Simulation summary

BaMg2Si2O7 (C2/c); diffusion Monte Carlo on cohesion (with LDA's fixed nodes, against r²SCAN); correction by diffusion Monte Carlo to the cohesive energy -0.05 eV per atom
Sr2Mg(CO3)3 (P31c); diffusion Monte Carlo on cohesion (with LDA's fixed nodes, against r²SCAN); correction by diffusion Monte Carlo to the cohesive energy -0.10 eV per atom
SrCaAl4O8 (Imm2); diffusion Monte Carlo on cohesion (with LDA's fixed nodes, against r²SCAN); correction by diffusion Monte Carlo to the cohesive energy 0.01 eV per atom
Cs3Ca2I2Br5 (I4/mmm); diffusion Monte Carlo on cohesion (with LDA's fixed nodes, against r²SCAN); correction by diffusion Monte Carlo to the cohesive energy 0.05 eV per atom
magnesium selenate (Pnma); diffusion Monte Carlo on cohesion (with LDA's fixed nodes, against r²SCAN); correction by diffusion Monte Carlo to the cohesive energy -0.03 eV per atom
BaSr2O3 (Fddd); diffusion Monte Carlo on cohesion (with LDA's fixed nodes, against r²SCAN); correction by diffusion Monte Carlo to the cohesive energy -0.11 eV per atom
SrAl2As2O7 (R32); diffusion Monte Carlo on cohesion (with LDA's fixed nodes, against r²SCAN); correction by diffusion Monte Carlo to the cohesive energy -0.03 eV per atom
Ba2NH (R-3m); diffusion Monte Carlo on cohesion (with LDA's fixed nodes, against r²SCAN); correction by diffusion Monte Carlo to the cohesive energy -0.08 eV per atom
RbBS2 (R-3c); diffusion Monte Carlo on cohesion (with LDA's fixed nodes, against r²SCAN); correction by diffusion Monte Carlo to the cohesive energy -0.03 eV per atom
Ba2Zr7O16 (R-3); diffusion Monte Carlo on cohesion (with LDA's fixed nodes, against r²SCAN); correction by diffusion Monte Carlo to the cohesive energy 0.09 eV per atom
BaAl4S7 (Pmn21); diffusion Monte Carlo on cohesion (with LDA's fixed nodes, against r²SCAN+rVV10); correction by diffusion Monte Carlo to the cohesive energy -0.17 eV per atom
γ-Ca2SiO4 (Pnma); diffusion Monte Carlo on cohesion (with LDA's fixed nodes, against r²SCAN+rVV10); correction by diffusion Monte Carlo to the cohesive energy -0.16 eV per atom
calcium dihydroxide (P21/c); diffusion Monte Carlo on cohesion (with LDA's fixed nodes, against r²SCAN+rVV10); correction by diffusion Monte Carlo to the cohesive energy -0.15 eV per atom
K3NS2O6·H2O (P-1); diffusion Monte Carlo on cohesion (with LDA's fixed nodes, against r²SCAN); correction by diffusion Monte Carlo to the cohesive energy -0.09 eV per atom
calcium pyroantimonate (Imma); diffusion Monte Carlo on cohesion (with LDA's fixed nodes, against r²SCAN); correction by diffusion Monte Carlo to the cohesive energy 0.05 eV per atom
KLiBeF4 (P63); diffusion Monte Carlo on cohesion (with LDA's fixed nodes, against r²SCAN); correction by diffusion Monte Carlo to the cohesive energy 0.00 eV per atom